Simulation summary

Calculations on CoPt(1 1 0) surface in I4_1/amd (9.2 Å thick layer) with r2SCAN yield a net magnetic moment of 1.22 μB per atom.
Calculations on Au substituting for Cd in TlCdZrF7 in Cmcm (1 in 4) with HSE06 yield a calculated widest gap near the Fermi level of 2.862 eV, a calculated gap between filled and empty levels of 2.862 eV, a net spin moment of the cell of 1 μB and a largest spin moment on one atom of 0.683 μB.
With HSE12s, we obtain for a (100)-oriented film of SrPt2ZnGe (ca. 9 Å thick, in the ordered crystal's own setting, outermost Pt sites occupied by Ir) a work function of 3.76 eV.
Calculations on Nb_Ti (site 2 of 2) in Ti2MoAl5 in P4/mmm (1/8 substitution) with HSE03 yield a density of states within about 0.4 eV of the Fermi level of 0.449 states/eV per atom.
Calculations on Tl2ZrCl4Br2 in C2/m with WC yield a lowest optical phonon at the zone centre (negative if imaginary) of 25.83 cm⁻¹.
With r2SCAN+rVV10, we obtain for Zr_Ti in TiMn2Pt in P4/mmm (1/8 substitution) a substitution energy of 0.19 eV.
Calculations on Pb_Al in Sr2CaPt7Al2 in R-3m (with 25% lead) with HSE06 yield a density of states within about 0.4 eV of the Fermi level of 0.296 states/eV per atom.
With GFN1-xTB (tight binding), we obtain for Pb_Si (site 8 of 8) in Si4CGe3 in Pmm2 (with 6.25% lead) a density of states within about 0.4 eV of the Fermi level of 0.146 states/eV per atom.
Calculations on a neutral I interstitial in SrHOI in P63mc (32-atom cell) with r2SCAN+rVV10 yield a net spin moment of the cell of 1 μB and a largest spin moment on one atom of 0.345 μB.
Calculations on neutral Mg_Sb in Mg2Pd3Sb in P-3m1 (vs. pure elements, 36 atoms/cell) with r2SCAN yield a formation energy of -0.51 eV.
Calculations on neutral Va_Pt (site 3 of 4) in Ca2Pt7CuP3 in I-4m2 (26 atoms/cell) with r2SCAN yield a density of states within about 0.4 eV of the Fermi level of 0.398 states/eV per atom.
With PET-OMAD-S+D3(BJ) (machine-learned potential), we obtain for the (101) surface of Hg2SiS4 in I-42m (15.1 Å film) a surface energy of 0.40 J/m².